First-principles data

## Au in Fm-3m, No. 225, substitutional chromium (Cr_Au)
r2SCAN meta-GGA results
partial charge on chromium from Bader analysis: 1.04 e
Cr magnetic moment: 3.83 Bohr magnetons
minimum Cr-Au distance: 2.88 angstrom

## interstitial Cr atom in amorphous hydrogenated silicon nitride, a-SiN:H, containing 20 at.% H, in the +2 charge state, mean over the most stable site of each cell
r2SCAN meta-GGA results
remark: the glass is a bond-switching model; the guest binds to a flaw of the glass in some cells
atoms-in-molecules (AIM) charge on Cr: 1.32 e
total magnetisation: 4 Bohr magnetons

## IrAl in Pm-3m, No. 221, chromium on an aluminum site at an antiphase domain boundary lying on (110), shift vector 1/2[1-11], laterally offset from the ideal fault structure
r2SCAN meta-GGA results
chromium Bader net charge at the nearest site to the fault plane: 1.02 e
nearest-neighbour distance of Cr at the site closest to the fault plane: 2.539 angstrom
Bader charge on Cr in the bulk-like region far from the fault: 1.03 e
Cr nearest-neighbour distance far from the fault plane: 2.613 angstrom
relaxation volume at a bulk-like site far from the fault plane: 1.1 Å^3

## W in Pm-3n, Cr on W's site, the lowest of the inequivalent sites
r2SCAN meta-GGA results
partial charge on chromium from Bader analysis: 0.27 e
Cr magnetic moment: 0 Bohr magnetons
relaxation volume ΔV_rel: -4.4 Å^3
minimum Cr-W distance: 2.79 angstrom

## MoSi2 in I4/mmm, No. 139, vacancy-mediated migration of chromium, substituting for Mo, as a complex with a vacant Mo site
r2SCAN meta-GGA results
net atomic charge of Cr from Bader analysis, lowest-energy state: 0.43 e
m_Cr, lowest-energy state: 0 Bohr magnetons
defect-induced volume change upon relaxation, lowest-energy state: -7.8 Å^3
d_min(Cr-Si) in the lowest-energy configuration: 2.53 angstrom
d_min(Cr-Mo) in the lowest-energy configuration: 3.19 angstrom